DFT results

the gas-phase addition MoO2F2 + HCl → MoO(OH)ClF2
functional: CCSD(T)//ωB97X-D3(BJ)
remark: not checked against measurements
reaction enthalpy at 298 K: -8.1 kJ/mol

gas-phase reaction SiMe(NMe2)3 → SiHMe(NMe2)2 + MeN=CH2
functional: r2SCAN-D4//PBE0-D3(BJ)
remark: not checked against measurements
reaction enthalpy at 298 K: 163.3 kJ/mol

gas-phase proton-transfer reaction MoCl4 + HI → MoCl3I + HCl
functional: r2SCAN-D4//ωB97X-D3(BJ)
remark: the same calculation in ωB97M-V missed its lab check on transition metals' reaction enthalpies
reaction enthalpy at 298 K: -6.8 kJ/mol

gas-phase reaction AsCl3 + NH3 → AsCl2(NH2) + HCl
functional: ωB97M(2)//PBE0-D3(BJ)
remark: not checked against measurements
reaction enthalpy at 298 K: 29.6 kJ/mol

gas-phase reaction Al(CH2CHCH2)(C2H5)2 → Al(CH2CHCH2) + CH3CH2CH2CH3
functional: rev-vdW-DF2//PBE0-D3(BJ)
remark: not checked against measurements
reaction enthalpy at 298 K: 83.9 kJ/mol

gas-phase reaction Al(CH3CH(CH2)CH3)2F → Al(CH3CH(CH2)CH3)F + CH3CH(CH2)CH3
functional: r2SCAN-D4//PBE0-D3(BJ)
remark: not checked against measurements
reaction enthalpy at 298 K: 299.9 kJ/mol

gas-phase reaction Hf(CH3)2Cp2 + SiH3NHSiH3 → Hf(N(SiH3)2)(CH3)Cp2 + CH4, second reactant: a molecular model of an imide bridge; surface modeled: silicon nitride
functional: PW6B95-D3(BJ)//ωB97X-D3(BJ)
remark: not checked against measurements
reaction enthalpy at 298 K: -132.0 kJ/mol

reaction AlF3(g) + SiH3N(CH3)2(g) → Al(N(CH3)2)F2(g) + SiH3F(g) (ligand exchange)
functional: CCSD(T)//ωB97X-D3(BJ)
remark: not checked against measurements
reaction enthalpy at 298 K: 2.4 kJ/mol